Formula	Case	Theory	Remark	Result
Si2N2O	N primary knock-on atom (PKA), sinoite structure with c < b < a, coordination 3 Si, 200-atom supercell at 0 K, recoil ≈3° away from [010], 26° from the nearest bond vector, path missing the N atom 2.8 Å ahead by 0.6 Å, one trajectory with a 27.1 eV recoil	r²SCAN molecular dynamics	-	potential energy over the perfect crystal's (at 2.33 fs) 4.78 eV; potential energy over the perfect crystal's (at 3.51 fs) 10.72 eV; potential energy over the perfect crystal's (at 5.45 fs) 13.61 eV; potential energy over the perfect crystal's (at 8.03 fs) 8.26 eV; potential energy over the perfect crystal's (at 11.82 fs) 11.61 eV; potential energy over the perfect crystal's (at 17.12 fs) 14.56 eV
Si3N4	Si primary knock-on atom (PKA), β-Si3N4 structure, 4-fold coordinated by N, 182-atom supercell at 0 K, PKA direction [-0.54 0.06 0.49 -1], 34° from the nearest bond direction, impact parameter 0.3 Å with the Si atom 3.0 Å ahead, single trajectory at a PKA energy of 97.2 eV	DFT (r2SCAN)	not checked against measurements	potential energy over the perfect crystal's (at the trajectory's highest frame) 71.72 eV